Simulation summary

crystal; symmetry; case; theory; result
NbFeB4; P6/mmm; Cr_Fe, 1-in-4 replacement; DFT-PBEsol; "D(E) averaged from about 0.4 eV below to about 0.4 eV above EF 0.374 states/eV per atom; spin polarization near the Fermi level -18.34 %; net μ_spin per cell 3.59 μ_B; highest spin magnetic moment among all atomic sites 1.530 μ_B"
Ba3SrSnS5; Cm; -; DFT-HSE06; calculated VBM–CBM gap 2.34 eV